Computed values

When an In atom (bonded to 6 O at 2.06 to 2.30 Å) (the higher in coupling of 2 such) in indium gallium oxide (amorphous, 2 In per 1 Ga) (quenched, defect-free, sample ID 7) is calculated with r²SCAN with semicore states (remark: such values missed their lab check, which had only other elements; a learned potential made the glass), the ¹¹⁵In C_Q is -194 MHz.

We ran r²SCAN on an In atom (bonded to 6 O; 2.65 Å from the defect) (the lower in coupling of 2 such) at interstitial H (charge -1; as a hydroxyl; nearest metals Zn at 2.4 Å, In at 2.6 Å, In at 2.6 Å, In at 2.7 Å and In at 2.9 Å) in indium zinc oxide (amorphous, 5 In per 1 Zn) (remark: such values missed their lab check, which had only other elements; a learned potential made the glass; metals trap two of the electrons, and in HSE06 such forms are almost never as stable as charge +1; includes a lasting rearrangement of the glass) and found that its ¹¹⁵In C_Q is -210 MHz and its EFG asymmetry parameter η is 0.89.

We ran r²SCAN with semicore states on an In atom (bonded to 5 O at 2.04 to 2.17 Å) in amorphous In-Ga-Zn oxide (In:Ga:Zn = 1:3:2) (defect-free, quenched sample 6) (remark: such values missed their lab check, which had only other elements; a learned potential made the glass) and found that its ¹¹⁵In C_Q is 313 MHz.

We ran HSE06 on r²SCAN geometries on an In atom (bonded to 5 O; 2.93 Å from the defect) at interstitial H (charge -1; as a hydroxyl; nearest metals Ga at 2.5 Å, In at 2.7 Å, In at 2.9 Å, In at 2.9 Å and In at 2.9 Å) in amorphous mixed oxide of indium, gallium and zinc in the atomic proportions 10:1:1 (remark: such values missed their lab check, which had only other elements; a learned potential made the glass; metals trap two of the electrons, and in HSE06 such forms are almost never as stable as charge +1) and found that its ¹¹⁵In C_Q is 338 MHz.